DFT results

With r²SCAN+rVV10, we obtain for BaLaTi2S6 (P-6m2) a heat of formation of -1.97 eV/atom.

Calculations on Cl₆CuPa (R3) with r2SCAN meta-GGA yield a heat of formation of -1.74 eV/atom.

With DFT (PBEsol), we obtain for LaN2 (Immm) a heat of formation of -0.87 eV/atom.

Calculations on CeO₇P₂ (R-3) (spin polarisation off) with r2SCAN meta-GGA yield a heat of formation of -2.78 eV/atom.

Calculations on BaPtSn3 (Pm-3m) with r2SCAN meta-GGA yield a heat of formation of -0.22 eV/atom.

With r²SCAN+D4, we obtain for As₂BrClHg₄ (Pmma) a heat of formation of -0.32 eV/atom.

With r2SCAN meta-GGA, we obtain for B₂Tc₃Y (P6/mmm) a heat of formation of -0.31 eV/atom.

With r2SCAN meta-GGA, we obtain for BaNbO₆Ta (P3c1) a heat of formation of -3.19 eV/atom.

Calculations on AlICl6 (P21) with r²SCAN+D4 yield a heat of formation of -1.08 eV/atom.

Calculations on FKO₂Ti (Cmcm) with r²SCAN+rVV10 yield a heat of formation of -3.18 eV/atom.

With r²SCAN+rVV10, we obtain for dipotassium diselenide (Cmce) a heat of formation of -1.08 eV/atom.

Calculations on Cl₂CsGaO (Pbcm) with r2SCAN meta-GGA yield a heat of formation of -1.96 eV/atom.